compound  symmetry  case  functional  result
ZnGa2SiAs4  I-42m  Ge(Ga), 1 in every 10 substituted  HSE  computed largest energy gap near the Fermi level 1.324 eV; computed gap between the highest occupied and lowest unoccupied levels 0.000 eV
KLiCrO4  I-4  (100) slab, 13.8 Å thick film  HSE12s  computed direct band gap 4.708 eV
CaRhBi  Pnma  (100) slab, 10.9 Å thick film  r²SCAN  density of states within about 0.2 eV of the Fermi energy 0.467 states/eV per atom
BiSO  I4/mmm  Vac(S)^{0}, 30-atom supercell, elemental reference states  GGA-PBEsol  formation energy 0.6 eV